Experimentally, LiNbO3 (R3c) has a formation enthalpy of -1338 kJ/mol. r2SCAN+rVV10 gives ferroelectric LiNbO3 [R3c] an E_form of -2.8 eV per atom. r2SCAN+rVV10 predicts that HfZn3 [Pm-3m] has a crystallographic density Dx of 9.86 g/cm³, an E_hull (compound itself excluded from the hull) of 22 meV atom⁻¹, a cohesion energy of 3.15 eV per atom and a D(EF) of 0.56 per eV per atom. r²SCAN predicts that HfOS [R-3m] has a crystallographic density Dx of 7.36 g/cm³ and an E_hull (compound itself excluded from the hull) of 55 meV atom⁻¹. r²SCAN predicts that LiSrCu2P2 [P-3m1] has a volume per atom of 16 Å^3/atom. r²SCAN predicts that LaCuH6 [R-3m] has a volume per atom of 9 Å^3/atom. r²SCAN gives Ra2ScAsO6 [Fm-3m] a static k value of 35. a calculation of effective masses (r2SCAN on HSE06+D3's structure, without spin-orbit coupling) gives alpha-HfNBr a direction-averaged hole mass of 0.66 m0, an electron DOS mass of 1.44 m0, an effective electron mass mn* in the direction of lowest mass of 0.32 m0, a vertical energy gap from the conduction band edge to the next band up of 1.10 eV, a m*_DOS,h of 1.28 m0 and an effective hole mass mh* along the direction of smallest mass of 0.37 m0. When VSbO4 (P42/mnm) is measured, the density is 5.98 g/cm³. r2SCAN+rVV10 gives VSbO4 [Cc] a crystallographic density Dx of 5.36 g/cm³ and a cohesion energy of 5.29 eV per atom. r²SCAN predicts that Na3Ga3S4 [C2/m] has a volume per atom of 21 Å^3/atom. r2SCAN+rVV10 with independent particles and r2SCAN+rVV10's gap gives HfSiTe4 [Cmc21] an independent-particle electronic dielectric constant of 14.00 and a polarization anisotropy of the absorption onset of 0.15 eV. HSE06 gives BiMnS2Br [C2/m] a calculated Eg of 2.5 eV. PBEsol predicts that LaRhN [P42/mmc] has a room-temperature resistivity of 14 μΩ cm. HSE06 predicts that ferruccite (NaBF4) has an ion-clamped dielectric constant of 1.69, a min. optical phonon freq. (Γ point) of 46 cm⁻¹ and a max. Gamma-point phonon frequency (incl. LO/TO splitting) of 1195 cm⁻¹. PBE gives CsIn3Te5 [Cm] a crystallographic density Dx of 4.88 g/cm³, an E_hull (compound itself excluded from the hull) of 19 meV atom⁻¹ and a cohesion energy of 2.68 eV per atom. r²SCAN predicts that LiLuF4 [I41/a] (remark: without LO-TO splitting) has a highest optical phonon frequency at Γ of 488 cm⁻¹. r²SCAN gives VNiP [P-62m] a volume per atom of 12 Å^3/atom.